DFT results

[PBEsol ΔSCF on r²SCAN geometries] alpha-Al2O3 (R-3c), Y on Al's site next to a vacancy of O, charge 0, atom: Y with 9 O at 2.08 to 3.04 Å, part of the defect (remark: such values missed their lab check, which had only other elements): Y 3d core-level binding energy shift relative to substitutional Y on the Al site in charge state 0 = -0.17 eV
[r²SCAN ΔSCF] baddeleyite-type HfO₂, Y_Hf–Sn_Hf pair, charge -1, atom: Y with 7 O at 2.17 to 2.37 Å, part of the defect (remark: such values missed their lab check, which had only other elements): Y 3d core-level binding energy shift relative to substitutional Y on the Hf site in charge state -1 = 0.10 eV, initial-state Y 3d binding-energy shift with respect to the Y_Hf defect with charge -1 = 0.10 eV, core-hole screening contribution to the Y 3d binding-energy shift with respect to substitutional Y_Hf with charge -1 = 0.00 eV
[PBEsol ΔSCF on r²SCAN geometries] C-type Y₂O₃, V_O–Ge_Y pair, charge -1, on the Y site with 6 O at 2.25 to 2.33 Å, atom: Y with 5 O at 2.13 to 2.38 Å, 2.4 Å from the defect (remark: such values missed their lab check, which had only other elements): Y 3d XPS chemical shift vs. the equivalent site in the defect-free crystal = -0.37 eV, Y 3d binding energy minus its site-averaged value in the defect-free lattice = -0.40 eV